DFT results

When tetragonal BaNi2P2 (I4/mmm) (at 4.5 gigapascals) is calculated with r²SCAN, the D(E) averaged from about 0.2 eV below to about 0.2 eV above EF is 0.670 states/eV per atom.